Simulation summary

amorphous form of InGaZnO4, O atom (bonded to 2 In and 1 Ga; 3.42 Å from the defect) at an O vacancy holding two H (charge +2; as one H on metal and a hydroxyl; the missing O was bonded to 1 In and 2 Ga; nearest metals Ga at 1.9 Å, Ga at 2.1 Å, In at 2.3 Å, Zn at 2.9 Å and Zn at 3.1 Å)
functional: r²SCAN
remark: such values missed their lab check; a learned potential made the glass; includes a lasting rearrangement of the glass
quadrupole coupling C_Q of ¹⁷O: 4.32 MHz
field-gradient asymmetry η: 0.61